Computed values

Task: estimate the DFT (PBEsol) result for cubic Lu4Rh7Ge6 in Im-3m (relaxed using the r2SCAN functional).
Answer: product of bulk resistivity and electron mean free path, ρ₀λ, for constant mean free path 21.0 ×10⁻¹⁶ Ω m²